Simulation summary

Calculations on Y3Te2S (space group P-3m1, no. 164) with r²SCAN+rVV10 yield a nearest neighbours (Y–S) of 2.76 Å and a nearest neighbours (Y–Te) of 3.06 Å. With r2SCAN meta-GGA, we obtain for Ni2Sn2Sb (space group P21/m, no. 11) a nearest neighbours (Ni–Sn) of 2.56 Å and a nearest neighbours (Ni–Sb) of 2.59 Å. Calculations on Mg2Ag (space group I4/mmm, no. 139) with r2SCAN meta-GGA yield a nearest neighbours (Mg–Ag) of 2.85 Å. Calculations on BaNiPdGa (space group R3m, no. 160) with r2SCAN meta-GGA yield a nearest neighbours (Ni–Ga) of 2.51 Å, a nearest neighbours (Pd–Ga) of 2.54 Å and a nearest neighbours (Ba–Ni) of 3.11 Å. With r2SCAN meta-GGA, we obtain for Sr2RhPtZn (space group Imm2, no. 44) a nearest neighbours (Rh–Zn) of 2.56 Å, a nearest neighbours (Pt–Zn) of 2.63 Å and a nearest neighbours (Sr–Pt) of 3.15 Å. Calculations on Fr2CuNbS4 (space group Fddd, no. 70) with r²SCAN+rVV10 yield a nearest neighbours (Nb–S) of 2.29 Å, a nearest neighbours (Cu–S) of 2.32 Å and a nearest neighbours (Fr–S) of 3.63 Å. Calculations on KAgCl4 (space group C2/c, no. 15) with r²SCAN+rVV10 yield a nearest neighbours (Ag–Cl) of 2.30 Å and a nearest neighbours (K–Cl) of 3.22 Å. With r²SCAN+rVV10, we obtain for LiMnIn4Se8 (space group R3m, no. 160) a nearest neighbours (Li–Se) of 2.49 Å, a nearest neighbours (Mn–Se) of 2.58 Å and a nearest neighbours (In–Se) of 2.61 Å. With r2SCAN meta-GGA, we obtain for sarcopside-type Mg3(PO4)2 a nearest neighbours (P–O) of 1.53 Å and a nearest neighbours (Mg–O) of 1.94 Å. Calculations on CsRb2PdF6 (space group P21/c, no. 14) with r2SCAN meta-GGA yield a nearest neighbours (Pd–F) of 1.96 Å, a nearest neighbours (Rb–F) of 2.77 Å and a nearest neighbours (Cs–F) of 2.86 Å. Calculations on Na5TlSe4 (space group P21/m, no. 11) with r²SCAN+rVV10 yield a nearest neighbours (Tl–Se) of 2.67 Å and a nearest neighbours (Na–Se) of 2.81 Å. With r²SCAN+U, we obtain for Na2CeVF8 (space group P2/m, no. 10) a nearest neighbours (V–F) of 1.90 Å, a nearest neighbours (Na–F) of 2.28 Å and a nearest neighbours (Ce–F) of 2.31 Å. Calculations on C17H13FN2OS (space group P-1) with r²SCAN+rVV10 yield a nearest neighbours (C–S) of 1.66 Å. With r²SCAN+rVV10, we obtain for KCa2YBr8 (space group P2/m, no. 10) a nearest neighbours (Y–Br) of 2.77 Å, a nearest neighbours (Ca–Br) of 2.84 Å and a nearest neighbours (K–Br) of 3.08 Å. Calculations on ScPt6Sn (space group P4/mmm, no. 123) with r2SCAN meta-GGA yield a nearest neighbours (Pt–Pt) of 2.81 Å, a nearest neighbours (Sc–Pt) of 2.81 Å and a nearest neighbours (Pt–Sn) of 2.83 Å. Calculations on Ba3Pt2Zn4 (space group C2/m, no. 12) with r2SCAN meta-GGA yield a nearest neighbours (Pt–Zn) of 2.57 Å and a nearest neighbours (Ba–Zn) of 3.29 Å. Calculations on YTi4Rh5 (space group P4/mmm, no. 123) with r2SCAN meta-GGA yield a nearest neighbours (Ti–Rh) of 2.58 Å and a nearest neighbours (Y–Rh) of 3.10 Å. Calculations on CrNbTe5 (space group P21/m, no. 11) with r²SCAN+rVV10 yield a nearest neighbours (Cr–Te) of 2.71 Å, a nearest neighbours (Te–Te) of 2.76 Å and a nearest neighbours (Nb–Te) of 2.86 Å. Calculations on YPtSn3 (space group I4mm, no. 107) with r2SCAN meta-GGA yield a nearest neighbours (Pt–Sn) of 2.57 Å and a nearest neighbours (Y–Pt) of 3.32 Å. Calculations on TlCaTiCl6 (space group C2/c, no. 15) with r²SCAN+U+rVV10 yield a nearest neighbours (Ti–Cl) of 2.43 Å, a nearest neighbours (Ca–Cl) of 2.71 Å and a nearest neighbours (Tl–Cl) of 3.14 Å. With r²SCAN+rVV10, we obtain for Sr2ZnSb2 (space group Ibam, no. 72) a nearest neighbours (Zn–Sb) of 2.74 Å and a nearest neighbours (Sr–Zn) of 3.23 Å. Calculations on C6H7ClCoN2O3 (space group P21/c, no. 14) with r²SCAN+rVV10 yield a nearest neighbours (O–H) of 0.99 Å, a nearest neighbours (C–H) of 1.08 Å, a nearest neighbours (C–O) of 1.25 Å, a nearest neighbours (C–N) of 1.33 Å, a nearest neighbours (H–Cl) of 2.03 Å and a nearest neighbours (Co–O) of 2.04 Å. With r2SCAN meta-GGA, we obtain for ScMgPt2 (space group Fm-3m, no. 225) a nearest neighbours (Mg–Pt) of 2.79 Å and a nearest neighbours (Sc–Pt) of 2.79 Å. With r2SCAN meta-GGA, we obtain for LaAgSbO (space group P4/nmm, no. 129) a nearest neighbours (La–O) of 2.39 Å and a nearest neighbours (Ag–Sb) of 2.83 Å.